DFT results

When tetragonal Ca₂Pd₃Ga₄Al [P-4m2, #115] is calculated with r2SCAN meta-GGA, the elastic constant (C11) is 107 GPa, the elastic constant (C12) is 63.4 GPa, the elastic constant (C13) is 82.1 GPa, the elastic constant (C33) is 136 GPa, the elastic constant (C44) is 31.0 GPa and the elastic constant (C66) is 26.2 GPa.
When triclinic C₂₆H₁₈Mn₄N₂₀O₁₀ [P-1, #2] is calculated with r2SCAN+rVV10, the net moment is 0.00 μB per atom.
We ran r2SCAN meta-GGA on tetragonal Ti₃PdO [I4/mcm, #140] and found that its volume is 13.7 Å³ per atom.
When orthorhombic La₂AlSe [Cmcm, #63] is calculated with r2SCAN+rVV10, the permittivity at 633 nm (ε1) is 0.19 and the permittivity at 633 nm (ε2) is 11.